reactant complex of the gas-phase protolysis ZnCl2 + HN(CH3)2 → Zn(N(CH3)2)Cl + HCl, singlet | ωB97X-D3(BJ) | Zn-Cl distance (bond that the reaction breaks) 2.15 Å | Zn-Cl Mayer bond order (bond that the reaction breaks) 1.01 | H-N distance (bond that the reaction breaks) 1.02 Å | H-N Mayer bond order (bond that the reaction breaks) 0.96 | Zn-N distance (bond that the reaction forms) 2.10 Å | Zn-N Mayer bond order (bond that the reaction forms) 0.42
CO adsorbed on amorphous Al2O3 with 7.2 OH per nm², coverage 0.90 per nm², intact | r²SCAN+rVV10 (remark: one small patch, and a learned potential made the glass; the surface is metastable, as it has a lower form) | deformation energy of the surface 0.12 eV | deformation energy of the adsorbate 0.00 eV | interaction energy of the deformed adsorbate and surface -0.52 eV | nonlocal dispersion term of the adsorption energy -0.11 eV | zero-point energy change on adsorption 0.05 eV | highest harmonic wavenumber of the adsorbate 2229 cm-1
oxygen vacancy in amorphous indium–gallium–zinc oxide (In:Ga:Zn atomic ratio 5:1:6), mean over sites | DFT-HSE06 (remark: a learned potential made the glass; not checked against measurements; the RPA puts such levels lower in energy; leaves out sites that trap nothing, so probably too deep for the whole film; some of its traps are shallow in r2SCAN, and may ionise in a larger cell) | transition level below conduction band (+2/0) -0.22 eV | transition level below conduction band (+2/0, after any downhill hop at each charge) -0.42 eV | transition level below conduction band (+2/0, with both charges kept at one site) -0.11 eV
Ni in place of one Cu atom 5.4 Å below the Cu(100) surface | BEEF-vdW on rescaled rev-vdW-DF2 geometries (remark: the same calculation in rev-vdW-DF2 missed its lab check on pure metals) | substitution energy (Ni taken from ferromagnetic solid Ni, Cu returned to solid Cu) -0.02 eV
SiClI3 adsorbed on Si-terminated CoSi2(111) | r²SCAN+rVV10//rev-vdW-DF2 (remark: the same calculation in rev-vdW-DF2 missed its lab check) | adsorption energy (negative if bound) -0.69 eV | formation energy (against HCl(g), SiH4(g), HI(g) and H2(g)) -3.55 eV
clean C54-TiSi2(001), reaction [C4H7O]* + Hf(NMe2)4 → NMe2* + [C4H7O]Hf(NMe2)3* (Hf(NMe2)4 = tetrakis(dimethylamido)hafnium) at a full inhibitor layer of butanal (bound by butanal → C4H7O* + H*; 3.8 per nm²), 1.57 nm² cell, gas at 10 Pa | transition-state theory on r²SCAN+rVV10 (remark: not checked against measurements; from a constrained structure, not a true saddle; the slab has a lower form; with estimated vibrations) | log10 of the prefactor of the reaction from the adsorbed state in s⁻¹ (250 °C) 8.1 | log10 of the rate constant of the reaction from the adsorbed state in s⁻¹ (250 °C) -7.2
wurtzite AlN in P63mc, C on N's site next to a vacancy of Al, charge -1, spin 1/2, about Cs symmetry, nucleus: N with 3 Al at 1.87 to 1.89 Å, with the most spin | PBEsol on HSE06 geometries (remark: this charge is never the stable one) | isotropic ¹⁴N hyperfine coupling a 20.2 MHz | axial ¹⁴N hyperfine coupling b (A∥ = a + 2b) 27.6 MHz | quadrupole coupling eQVzz/h of ¹⁴N 3.85 MHz | net spin on the atom (in its Voronoi cell) 0.609 electrons
gas-phase dissociative ionization e⁻ + FeCpEt(CO) → FeEt(CO)⁺ (rearranged) + Cp + 2 e⁻ | r²SCAN-D4//ωB97X-D3(BJ) (remark: not checked against measurements; a ground state's spin is unsure) | thermochemical threshold energy at 0 K 10.60 eV
H2O adsorbed on the clean β-Si3N4(10-10) surface, coverage 0.76 per nm², intact | RPBE-D3//r²SCAN+rVV10 (remark: not checked against measurements) | adsorption energy (negative if bound) -1.20 eV
dissociation of CH3OH* into CH3O* and H* on Si-terminated hexagonal MoSi2(10-11) | r²SCAN+rVV10//rev-vdW-DF2 (remark: not checked against measurements) | reaction energy (each species adsorbed separately) -1.35 eV
host O atom near the interface of a-Al2O3 on a-InGaZn4O7, 2.2 Å into the amorphous InGaZn4O7 from interface 1, total charge +1, reaction: O-H → H on another O, sought towards the channel's middle | DFT-r2SCAN (remark: one path at one site in one model; not checked against measurements) | forward barrier 0.10 eV | reverse barrier 0.82 eV | reaction energy (final less initial state) -0.72 eV
NH adsorbed on the W (110) facet | RPBE//rev-vdW-DF2 (remark: the same calculation in rev-vdW-DF2 missed its lab check) | formation energy (against NH3(g) and H2(g)) -1.11 eV
antipolar orthorhombic Pbca Hf0.75Zr0.25O2 with an uncompensated oxygen-vacancy concentration of 4.69% of O sites, stress-free, one quasi-random Hf24Zr8O61 cell | DFT-r2SCAN (remark: not checked against measurements) | energy relative to the polar Pca21 phase -14.9 meV per formula unit
H-terminated Si(111) with one H per top-layer Si atom, etch step (*Si)GeI3 + HF(g) → *SiH + GeI3F(g) (HF breaking the last Ge-Si back bond), 1.15 nm² cell | rev-vdW-DF2//r²SCAN+rVV10 (remark: r2SCAN+rVV10 missed its lab check on barriers) | activation barrier (from the adsorbed state) 2.19 eV | transition-state energy (relative to the separated reactants) 1.95 eV | reverse barrier (from the adsorbed products) 1.98 eV
amorphous In-Ga-Zn-O (In:Ga:Zn = 4:2:3), In atom (bonded to 6 O at 2.06 to 2.57 Å), defect-free, quenched sample 5 | HSE06 on r²SCAN geometries (remark: such values missed their lab check, which had only other elements; a learned potential made the glass) | quadrupole coupling C_Q of ¹¹⁵In -200 MHz
NiCl2(10-14) with an extra NiCl2 formula unit, reaction Ni(CO)2* + 2 Cl* → NiCl2(CO)2(g) at the added Ni atom (originally bonded to 4 Cl), 1.44 nm² cell | rev-vdW-DF2//r²SCAN+rVV10 (remark: not checked against measurements; its electronic state is in doubt) | desorption energy of the etch product 1.20 eV
OH⁻ attack on an In(OH)2(H2O)-NH2 cluster representing InN with In–N bond rupture in aqueous medium, 3 further explicit waters, etchant at 1 mol/L, hydrolysis | ωB97M-V/SMD//B3LYP-D4 (remark: this method missed its lab check; the metal has fewer neighbors than in many solids, so may react far more easily than its film; the metal may hold too few waters; ωB97M-V's barriers on metals are below measured ones) | Gibbs energy barrier at 25 °C (largest rise from the reactants or any minimum reached first) 27.9 kJ/mol | log10 of the Eyring rate per bond in s⁻¹ (25 °C, 1 mol/L of etchant) 7.9
F⁻ + OsOF dissociation channel of isolated OsOF2⁻ | ωB97M-V//ωB97X-D3(BJ) (remark: not checked against measurements) | dissociation energy at 0 K 3.69 eV
InGaZnO4 in the amorphous state, O atom (bonded to 1 In and 3 Zn; 2.48 Å from the defect) at an O vacancy (charge +2; the missing O was bonded to 1 In and 3 Zn; nearest metals Zn at 2.0 Å, In at 2.2 Å, Zn at 2.4 Å, Zn at 2.7 Å and Zn at 3.3 Å) | DFT-r2SCAN (remark: not checked against measurements; a learned potential made the glass; includes a lasting rearrangement of the glass; without the cell's charged background, about 0.2 eV higher per unit of positive charge; with the core hole its sign may differ) | initial-state O 1s binding-energy shift (relative to its element's mean in the defect-free film) 0.34 eV | initial-state O 1s binding-energy shift (relative to the same atom without the defect) 0.31 eV
W-terminated WC-type WC(0001) / fcc Ir(111) junction, listed from the bottom up, matched at 12:13 surface cells, strained by up to 1.5%, each crystal's close-packed rows turned from the last one's by 16° | DFT-r2SCAN (remark: an idealized interface) | interlayer spacing (between the lower WC and the upper Ir) 2.11 Å | shortest C-Ir distance (between the lower WC and the upper Ir) 3.48 Å | shortest W-Ir distance (between the lower WC and the upper Ir) 2.64 Å
gaseous IrCp(CO)(OH2) | PBE0-D3(BJ) | dipole moment 3.22 D | HOMO energy -4.81 eV | computed HOMO-LUMO gap 3.50 eV | zero-point energy 310.1 kJ/mol | standard entropy at 298 K 412 J/(mol K) | harmonic wavenumber of the strongest infrared band 2023 cm-1
reaction in water in which HO2⁻ oxidizes the Si-H bond of Si(GeH3)F2-H (a molecular model of SiGe), 3 further explicit waters, etchant at 1 mol/L, multistep oxidation | PBE0-D3(BJ)/SMD//B3LYP-D4 (remark: this method missed its lab check; no saddle was found, so a constrained structure stands in for it) | Gibbs energy of the first transition state relative to the separated reactants (Si-O forms, 25 °C) 30.5 kJ/mol
gas-phase dissociative electron attachment e⁻ + P(OMe)3 → P(OMe)2 + OCH3⁻ | PBE0-D3(BJ)//ωB97X-D3(BJ) (remark: not checked against measurements) | thermochemical threshold energy at 0 K 2.33 eV
gas-phase reaction GaF3 → GaF2 + F | a collision-limit estimate on ωB97M(2)//PBE0-D3(BJ) (remark: not checked against measurements) | log10 of an upper bound on the high-pressure rate constant in s⁻¹ (200 °C) -37.4 | log10 of an upper bound on the high-pressure rate constant in s⁻¹ (300 °C) -27.8 | log10 of an upper bound on the high-pressure rate constant in s⁻¹ (400 °C) -21.1
the reaction Ir(CH2CHCH2)3* → Ir(CH2CHCH2)2(CH2CHCH)* + H* on Si-terminated IrSi(011) (axes b < a < c) | rev-vdW-DF2 | C-H distance in the transition state (breaking bond) 1.55 Å | magnitude of the transition state's imaginary frequency (rigid slab) 748 cm-1 | net Bader charge on the adsorbate in the transition state -0.80 e | zero-point correction to the forward barrier -0.16 eV
surface reaction Ta(NH3)F4(a) → Ta(NH3)F3(a) + F(a) on the N termination of ε-TaN(10-11) | RPBE//rev-vdW-DF2 (remark: the barrier may be too low, as DFT didn't follow the whole path) | activation barrier from the adsorbed reactant 0.07 eV
gas-phase dissociation P(NMe2)⁺ → P⁺ + NMe2 | ωB97M-V//ωB97X-D3(BJ) (remark: not checked against measurements) | dissociation energy at 0 K 6.37 eV
a parallel bilayer of BN in Ab Bc stacking, under a vertical pressure of 8 GPa, sites lettered from the bottom, anions in capitals | HSE06 on r²SCAN+rVV10 geometries (remark: not checked against measurements) | computed band gap 5.67 eV
w-Al0.67Sc0.33N with 12.5% Si and 4.17% compensating vacancies on the cation sublattice, stress-free, one quasi-random Al24Sc16Si6N48 cell, uniform polarization reversal through the layered hexagonal structure | HSE06 on r²SCAN+rVV10 geometries (remark: not checked against measurements) | switching barrier 124.8 meV per formula unit
Zr2Al2O7 in the amorphous state, one He atom | r²SCAN+rVV10 (remark: not checked against measurements; a learned potential made the glass) | barrier to permeation (highest point of the easiest path through the glass, relative to the free gas, median over 5 cells) 1.95 eV | barrier to permeation with zero-point energy (highest point of the easiest path through the glass, relative to the free gas, median over 5 cells) 2.05 eV | barrier to diffusion (highest point of the easiest path through the glass, relative to the lowest site, median over 5 cells) 1.68 eV | barrier to diffusion with zero-point energy (highest point of the easiest path through the glass, relative to the lowest site, median over 5 cells) 1.72 eV
cleavage of the HfCl2Br–Cl bond in gas-phase HfCl3Br | r²SCAN-D4//ωB97X-D3(BJ) (remark: not checked against measurements) | bond dissociation energy at 0 K 5.24 eV
gas-phase dissociative ionization e⁻ + ZnH(NMe2) → ZnH + NMe2⁺ + 2 e⁻ | CCSD(T)//ωB97X-D3(BJ) (remark: not checked against measurements; a ground state's spin is unsure; the ion is taken intact, though it has a lower isomer) | thermochemical threshold energy at 0 K 12.15 eV